Simulation summary

According to AM05, V_Sb^0 (site 1 of 5) in Al4 As1 Ga2 Sb5 in #5 (36-atom supercell, elemental reference states) (remark: doubtful: it includes the strain energy of another functional's geometry) has an energy of formation of 3.10 eV. At the r²SCAN+rVV10 level, O4 Ti1 W1 in #4 (remark: doubtful: the gap is so narrow that the bands may be crossed or inverted) shows a calculated direct gap Eg,dir of 0.211 eV.